1. aqueous conversion of [TaO(C2H4NO2)2(OH)(H2O)] (distorted pentagonal bipyramidal, singlet, ligand bound by 2 amine N and 2 carboxyl O) to [TaO(C2H4NO2)(C2H5NO2)(OH)2] (octahedral, singlet, ligand bound by 1 amine N and 2 carboxyl O, protonated at amine N), balanced by liquid water; ligand, in any protonation state: glycinate: LC-ωPBE-D3(BJ)/SMD//B3LYP-D4 with no outer waters (remark: not checked against measurements) standard free energy change ΔG° at 25 °C 6.2 kJ mol⁻¹
2. the aqueous conversion of [WO3(C2H4NO2)(OH)]²⁻ (distorted octahedral, singlet, ligand bound by 1 amine N and 1 carboxyl O) to [WO3(C2H4NO2)(OH)]²⁻ (trigonal bipyramidal, singlet, ligand bound by 1 amine N), ligand, in any protonation state: glycinate: LC-ωPBE-D3(BJ)/SMD//B3LYP-D4 with no outer waters (remark: not checked against measurements) standard free energy change ΔG° at 25 °C 8.1 kJ mol⁻¹
3. aqueous conversion of [MoO2(H3SiO4)2(OH)]⁻ (trigonal bipyramidal, singlet, ligand bound by 2 O, protonated at O ×6) to [MoO2(H2SiO4)(H3SiO4)]⁻ (trigonal bipyramidal, singlet, ligand bound by 3 O, protonated at O ×5), balanced by liquid water; ligand, in any protonation state: silicate: ωB97M-V/SMD//B3LYP-D4 with no outer waters (remark: not checked against measurements) standard free energy change ΔG° at 25 °C -3.7 kJ mol⁻¹
4. aqueous conversion of [Ti(C3H6NO2)(OH)3(H2O)] (distorted octahedral, singlet, ligand bound by 1 amine N and 1 carboxyl O) to [Ti(C3H7NO2)(OH)4] (trigonal bipyramidal, singlet, ligand bound by 1 carboxyl O, protonated at amine N), balanced by liquid water; ligand, in any protonation state: β-alaninate: ωB97M-V/SMD//B3LYP-D4 with no outer waters (remark: not checked against measurements) standard free energy change ΔG° at 25 °C -2.7 kJ mol⁻¹
5. aqueous conversion of [Ru(C4H4O5)(H2O)4]⁺ (octahedral, doublet, ligand bound by 1 alcohol O and 1 carboxyl O, protonated at carboxyl O) to [Ru(C4H4O5)(H2O)3]⁺ (octahedral, doublet, ligand bound by 1 alcohol O and 2 carboxyl O, protonated at carboxyl O), balanced by liquid water; ligand, in any protonation state: L-malate: r²SCAN-D4/SMD//B3LYP-D4 with no outer waters (remark: not checked against measurements) standard free energy change ΔG° at 25 °C -1.5 kJ mol⁻¹
6. aqueous conversion of [Sn(C2H4NO2)(H2O)2]⁺ (distorted seesaw, singlet, ligand bound by 1 amine N and 1 carboxyl O) to [Sn(C2H5NO2)(OH)(H2O)]⁺ (trigonal pyramidal, singlet, ligand bound by 1 carboxyl O, protonated at amine N), balanced by liquid water; ligand, in any protonation state: glycinate: ωB97M-V/SMD//B3LYP-D4 with no outer waters (remark: not checked against measurements) standard free energy change ΔG° at 25 °C 1.3 kJ mol⁻¹
7. aqueous conversion of [Mn(NH3)2(H2O)4]²⁺ (octahedral, sextet) to [Mn(NH3)2(H2O)3]²⁺ (trigonal bipyramidal, sextet), any H2O consumed or released counted as liquid water: PBE0-D3(BJ)/SMD//B3LYP-D4 with no outer waters (remark: not checked against measurements) standard free energy change ΔG° at 25 °C 11.0 kJ mol⁻¹
8. aqueous conversion of [Ti(C2H3O3)(OH)3(H2O)] (distorted octahedral, singlet, ligand bound by 1 alcohol OH and 1 carboxyl O, protonated at coordinated alcohol O) to [Ti(C2H2O3)(OH)2(H2O)2] (octahedral, singlet, ligand bound by 1 alcohol O and 1 carboxyl O), balanced by liquid water; ligand, in any protonation state: glycolate: r²SCAN-D4/SMD//B3LYP-D4 with no outer waters (remark: not checked against measurements) standard free energy change ΔG° at 25 °C -10.0 kJ mol⁻¹
9. the aqueous conversion of [NbOF2(OH)2(H2O)]⁻ (distorted octahedral, singlet) to [NbOF2(OH)2]⁻ (square pyramidal, singlet), balanced by liquid water: ωB97M-V/SMD//B3LYP-D4 with no outer waters (remark: not checked against measurements) standard free energy change ΔG° at 25 °C 2.6 kJ mol⁻¹
10. the aqueous conversion of [Zn(C6H5O)(H2O)5]⁺ (octahedral, singlet, ligand bound by 1 phenolic O) to [Zn(C6H5O)(H2O)3]⁺ (tetrahedral, singlet, ligand bound by 1 phenolic O), balanced by liquid water; ligand, in any protonation state: phenolate: LC-ωPBE-D3(BJ)/SMD//B3LYP-D4 with no outer waters (remark: not checked against measurements) standard free energy change ΔG° at 25 °C -0.3 kJ mol⁻¹
11. the aqueous conversion of [Hf(C2H5NO2)(OH)4(H2O)] (distorted octahedral, singlet, ligand bound by 1 carboxyl O, protonated at amine N) to [Hf(C2H4NO2)(OH)3(H2O)] (octahedral, singlet, ligand bound by 1 amine N and 1 carboxyl O), balanced by liquid water; ligand, in any protonation state: glycinate: r²SCAN-D4/SMD//B3LYP-D4 with no outer waters (remark: not checked against measurements) standard free energy change ΔG° at 25 °C -11.6 kJ mol⁻¹
12. aqueous conversion of [Cu(C2H4N4)(H2O)2]⁺ (T-shaped, singlet, ligand bound by 1 ring N, protonated at ring N) to [Cu(C2H4N4)(H2O)]⁺ (linear, singlet, ligand bound by 1 ring N, protonated at ring N), balanced by liquid water; ligand, in any protonation state: 3-amino-1,2,4-triazole: PBE0-D3(BJ)/SMD//B3LYP-D4 with no outer waters (remark: not checked against measurements) standard free energy change ΔG° at 25 °C -4.4 kJ mol⁻¹